- GaKTe2 (No. 122): MS0 energy of formation -0.7 eV/atom
- Sc4Te3Se (Fm-3m): r²SCAN energy of formation -1.4 eV/atom
- HfCuF6 (No. 148): TM (remark: doubtful: it includes the strain energy of another functional's geometry) energy of formation -2.9 eV/atom
- Ga3In3P5As (No. 156): PET-MAD-S 1.6 (machine-learned potential) energy of formation -0.4 eV/atom
- Hf2MoSe3Te3 (P3m1): vdW-DF3-opt1 energy of formation -0.8 eV/atom
- Tl2CrFCl3 (Immm): HSE energy of formation -1.5 eV/atom
- Ba5Bi2OS (P4/mmm): SCAN energy of formation -1.8 eV/atom
- Au2HgSnS2Te2 (Fmm2): r2SCAN+D3(BJ) energy of formation -0.1 eV/atom
- AlCuAgPt (No. 47): MACE-MPA-0 (machine-learned potential) energy of formation -0.4 eV/atom
- ScYLi2S4 (No. 10): GGA-PBEsol energy of formation -1.9 eV/atom
- Al8Cu3IrRu4 (No. 38): r²SCAN energy of formation -0.7 eV/atom
- Al2Co (No. 70): GGA-PBEsol energy of formation -0.4 eV/atom
- HfTiNi2Si2 (R3m): SCAN (remark: doubtful: it includes the strain energy of another functional's geometry) energy of formation -0.9 eV/atom
- InGaAl4Bi2Sb4 (Cm): PET-OMAD-S (machine-learned potential) energy of formation 0.0 eV/atom
- ZnSn3N2 (No. 194): PET-MAD-S 1.6 (machine-learned potential) energy of formation 0.4 eV/atom
- GeSi7C2 (Imm2): GGA-PBEsol energy of formation 0.2 eV/atom
- CuAg2PS4 (No. 40): MACE-MPA-0 (machine-learned potential) energy of formation -0.2 eV/atom
- IrAgCu2Al4 (P3m1): rSCAN (remark: doubtful: it includes the strain energy of another functional's geometry) energy of formation -0.4 eV/atom
- AgAu4Sn (F-43m): GGA-PBEsol energy of formation 0.0 eV/atom
- W3ZrSSe7 (No. 8): rev-vdW-DF2 energy of formation -0.6 eV/atom
- Ga7Ti (No. 225): GGA-PBEsol energy of formation -0.1 eV/atom
- C10H12Sb2O4 (No. 2): DFT-LDA (remark: doubtful: it includes the strain energy of another functional's geometry) energy of formation -0.2 eV/atom
- HfSnMgO4 (No. 74): HSE (remark: doubtful: it includes the strain energy of another functional's geometry) energy of formation -2.6 eV/atom
- BiCr2Te6 (No. 162): SevenNet-l3i5 (machine-learned potential) (remark: doubtful: it relaxed to a cell whose proportions differ from the given one's by over 8%) energy of formation -0.2 eV/atom
- Cu9PtIr2Ni3 (No. 8): GGA-PBEsol energy of formation 0.0 eV/atom
- CdVI4 (No. 12): vdW-DF-C09 energy of formation -0.9 eV/atom
- pyrochlore V2Lu2O7 (No. 227), spins ferromagnetic: WC (remark: doubtful: it includes the strain energy of another functional's geometry) energy of formation -2.9 eV/atom
- RhCoTi4 (No. 123): SOGGA energy of formation -0.5 eV/atom
- Au3Mn (No. 221): r²SCAN (remark: not the ground state) energy of formation -0.2 eV/atom
- MoNb4Ta4 (No. 139): MS-B86bl (remark: doubtful: it includes the strain energy of another functional's geometry) energy of formation 0.0 eV/atom
- Ru6Co (No. 166): GGA-PBEsol energy of formation 0.2 eV/atom
- Pt6Ba2Si (No. 12): r²SCAN energy of formation -0.7 eV/atom